- orthorhombic LuCoH3(100) surface [Cmcm], film thickness 5.3 Å: HSE (remark: doubtful) E_vac − E_F 2.61 eV
- hexagonal SrCuGe(11-20) surface [P-6m2], film thickness 6.2 Å: GGA-PBEsol E_vac − E_F 3.28 eV